DFT results

Within r2SCAN, with independent particles, B4CoSc (#55) is found to have an imaginary refractive index k of the film at 365 nm of 2.23 and an optical constant n of the film at a wavelength of 365 nm of 3.00.

Ba4Bi2I (#122) was studied in r2SCAN+rVV10, with independent particles, where its imaginary refractive index k of the film at 365 nm equals 1.42 and its optical constant n of the film at a wavelength of 365 nm equals 2.68.

Within r2SCAN, with independent particles, BiInTi6 (#200) is found to have an imaginary refractive index k of the film at 365 nm of 2.60 and an optical constant n of the film at a wavelength of 365 nm of 2.29.

Within r2SCAN, with independent particles, Mn2Pd9Ta (#139) is found to have an imaginary refractive index k of the film at 365 nm of 3.41 and an optical constant n of the film at a wavelength of 365 nm of 2.38.

SSbSc2 (#166) was studied in r2SCAN, with independent particles, where its imaginary refractive index k of the film at 365 nm equals 1.85 and its optical constant n of the film at a wavelength of 365 nm equals 2.29.

LiBa2Ge (R3m) was studied in r2SCAN, with independent particles, where its imaginary refractive index k of the film at 365 nm equals 1.54 and its optical constant n of the film at a wavelength of 365 nm equals 1.58.

Within r2SCAN, with independent particles, Ca11Cd4In9 (Cmmm) is found to have an imaginary refractive index k of the film at 365 nm of 2.61 and an optical constant n of the film at a wavelength of 365 nm of 1.37.

Within r2SCAN, with independent particles, BS3Y4 (#65) is found to have an imaginary refractive index k of the film at 365 nm of 0.98 and an optical constant n of the film at a wavelength of 365 nm of 2.17.

Within r2SCAN, with independent particles, Au2BaBi2 (#11) is found to have an imaginary refractive index k of the film at 365 nm of 2.53 and an optical constant n of the film at a wavelength of 365 nm of 2.21.

FeSb2Ti5 (#140) was studied in r2SCAN, with independent particles, where its imaginary refractive index k of the film at 365 nm equals 2.60 and its optical constant n of the film at a wavelength of 365 nm equals 2.61.

Within r2SCAN+rVV10 with the gap of HSE06, with independent particles, AsO4PbRb (#11) is found to have an imaginary refractive index k of the film at 365 nm of 0.00 and an optical constant n of the film at a wavelength of 365 nm of 2.02.

Within r2SCAN+rVV10 with the gap of HSE06, with independent particles, CdCu2S2SnTe2 (#5) is found to have an imaginary refractive index k of the film at 365 nm of 1.01 and an optical constant n of the film at a wavelength of 365 nm of 3.03.

Within r2SCAN, with independent particles, CoGe2Sc2 (#127) is found to have an imaginary refractive index k of the film at 365 nm of 2.27 and an optical constant n of the film at a wavelength of 365 nm of 2.73.

Er11Ir4Tl9 (Cmmm) was studied in r2SCAN, with independent particles, where its imaginary refractive index k of the film at 365 nm equals 2.64 and its optical constant n of the film at a wavelength of 365 nm equals 2.24.

HgMg2S4Zn (#31) was studied in r2SCAN with the gap of HSE06, with independent particles, where its imaginary refractive index k of the film at 365 nm equals 0.20 and its optical constant n of the film at a wavelength of 365 nm equals 2.63.

CaFe3Ti4O12 (Im-3) was studied in r2SCAN+U with the gap of HSE06, with independent particles, where its imaginary refractive index k of the film at 365 nm equals 0.44 and its optical constant n of the film at a wavelength of 365 nm equals 2.71.